DFT results

When the Al$_{\mathrm{Zr}}$-W$_{\mathrm{Hf}}$ associate in HfZrO$_4$ (HZO) (Pc, no. 7) (polar orthorhombic phase, Hf and Zr in alternate (001) planes, charge +2, spin 1/2, about C1 symmetry, nucleus: O with 1 W at 1.97 Å and 2 Zr at 2.09 to 2.39 Å, 2.7 Å from the atom with the most spin) is calculated with DD-PBE0 on HSE06 geometries, the ¹⁷O A$_{iso}$ is -7.31 MHz, the anisotropic ¹⁷O hyperfine coupling constant b (A∥ = a + 2b) is -7.30 MHz, the ¹⁷O nuclear quadrupole coupling e²Qq/h is -3.50 MHz and the spin-up minus spin-down electron count in the atom's Voronoi cell is 0.041 electrons. We ran HSE06 on La on Hf's site next to La on Hf's site in monoclinic HfO2 (P21/c) (charge -1, spin 1/2, about C1 symmetry, nucleus: O with 2 Hf at 2.15 to 2.16 Å and 1 La at 2.54 Å, with the most spin) (remark: this charge is never the stable one) and found that its ¹⁷O A$_{iso}$ is -48.0 MHz, its anisotropic ¹⁷O hyperfine coupling constant b (A∥ = a + 2b) is -122 MHz, its ¹⁷O nuclear quadrupole coupling e²Qq/h is -14.3 MHz, its EFG asymmetry parameter η is 0.31, its spin-up minus spin-down electron count in the atom's Voronoi cell is 0.815 electrons and its N$_s$↑ − N$_s$↓ in the atom's PAW sphere is 0.012 electrons. When the Be$_{\mathrm{Ga}}$-Li$_{\mathrm{i}}$ associate in β-gallium oxide (charge +1, spin 1/2, on the Ga site with 4 O at a mean 1.84 Å, about Cs symmetry, nucleus: O with 4 Ga at 1.89 to 2.11 Å, 2.63 Å from the atom with the most spin, mean of 2 alike) is calculated with DD-PBE0 on HSE06 geometries, the ¹⁷O A$_{iso}$ is -7.60 MHz, the anisotropic ¹⁷O hyperfine coupling constant b (A∥ = a + 2b) is -7.93 MHz, the ¹⁷O nuclear quadrupole coupling e²Qq/h is -2.23 MHz and the spin-up minus spin-down electron count in the atom's Voronoi cell is 0.042 electrons. We ran HSE06 on Hf on Zr's site next to interstitial O in monoclinic ZrO2 (P21/c) (charge +1, spin 1/2, about C1 symmetry, nucleus: O with 1 O at 1.37 Å, 2 Zr at 2.19 to 2.30 Å and 1 Hf at 2.36 Å, 1.37 Å from the atom with the most spin) (remark: this charge is never the stable one) and found that its ¹⁷O A$_{iso}$ is -19.6 MHz, its anisotropic ¹⁷O hyperfine coupling constant b (A∥ = a + 2b) is -33.0 MHz, its ¹⁷O nuclear quadrupole coupling e²Qq/h is -15.6 MHz, its EFG asymmetry parameter η is 0.29, its spin-up minus spin-down electron count in the atom's Voronoi cell is 0.163 electrons and its N$_s$↑ − N$_s$↓ in the atom's PAW sphere is 0.003 electrons. When the Co$_{\mathrm{Ti}}$ defect in anatase titanium dioxide (I4$_1$/amd, no. 141) (charge +2, spin 3/2, about C1 symmetry, nucleus: O with 1 Co at 1.85 Å and 2 Ti at 1.97 Å, 1.85 Å from the atom with the most spin) is calculated with PBEsol on HSE06 geometries (remark: a lower, rearranged state exists; another electronic state than HSE06's), the ¹⁷O A$_{iso}$ is -2.51 MHz, the anisotropic ¹⁷O hyperfine coupling constant b (A∥ = a + 2b) is 3.18 MHz, the ¹⁷O nuclear quadrupole coupling e²Qq/h is -5.22 MHz and the spin-up minus spin-down electron count in the atom's Voronoi cell is 0.091 electrons. When C on Al's site next to Zn on Al's site in alpha-Al2O3 (R-3c) (charge +2, spin 1, about C1 symmetry, nucleus: O with 4 Al at 1.86 to 2.03 Å, 2.54 Å from the atom with the most spin) is calculated with DD-PBE0 on HSE06 geometries, the ¹⁷O A$_{iso}$ is -6.52 MHz, the anisotropic ¹⁷O hyperfine coupling constant b (A∥ = a + 2b) is -6.36 MHz, the ¹⁷O nuclear quadrupole coupling e²Qq/h is 1.28 MHz and the spin-up minus spin-down electron count in the atom's Voronoi cell is 0.068 electrons. When the S$_{\mathrm{O}}$-Cu$_{\mathrm{i}}$ associate in low quartz (silica) (charge 0, spin 1/2, about C1 symmetry, nucleus: O with 2 Si at 1.61 to 1.66 Å, 2.86 Å from the atom with the most spin) is calculated with PBEsol on HSE06 geometries (remark: this charge is never the stable one), the ¹⁷O A$_{iso}$ is -59.0 MHz, the anisotropic ¹⁷O hyperfine coupling constant b (A∥ = a + 2b) is -16.3 MHz, the ¹⁷O nuclear quadrupole coupling e²Qq/h is -4.04 MHz and the spin-up minus spin-down electron count in the atom's Voronoi cell is 0.106 electrons. When the Sb$_{\mathrm{Y}}$ defect in bixbyite yttrium oxide (charge -3, spin 1/2, on the Y site with 6 O at a mean 2.28 Å, about C2 symmetry, nucleus: O with 3 Y at 2.12 to 2.19 Å, 3.32 Å from the atom with the most spin, mean of 2 alike) is calculated with r²SCAN on HSE06 geometries (remark: this charge is never the stable one; in a test radical the isotropic part was over 25% off the all-electron value), the ¹⁷O A$_{iso}$ is -4.03 MHz and the anisotropic ¹⁷O hyperfine coupling constant b (A∥ = a + 2b) is -0.99 MHz. When the Li$_{\mathrm{Zn}}$-S$_{\mathrm{O}}$ associate in B4 zinc oxide (charge 0, spin 1/2, about Cs symmetry, nucleus: O with 1 Li at 1.88 Å and 3 Zn at 1.94 to 1.95 Å, 3.17 Å from the atom with the most spin) is calculated with PBEsol on HSE06 geometries (remark: this charge is never the stable one), the ¹⁷O A$_{iso}$ is -6.08 MHz, the anisotropic ¹⁷O hyperfine coupling constant b (A∥ = a + 2b) is -8.66 MHz, the ¹⁷O nuclear quadrupole coupling e²Qq/h is 3.01 MHz and the spin-up minus spin-down electron count in the atom's Voronoi cell is 0.054 electrons. We ran PBEsol on HSE06 geometries on Li on Mg's site next to N on O's site in MgO (Fm-3m) (charge -1, spin 1/2, about C4v symmetry, nucleus: O with 5 Mg at 2.04 to 2.08 Å and 1 Li at 2.17 Å, 3.03 Å from the atom with the most spin, mean of 4 alike) and found that its ¹⁷O A$_{iso}$ is -3.38 MHz, its anisotropic ¹⁷O hyperfine coupling constant b (A∥ = a + 2b) is -3.94 MHz, its ¹⁷O nuclear quadrupole coupling e²Qq/h is 0.41 MHz and its spin-up minus spin-down electron count in the atom's Voronoi cell is 0.023 electrons.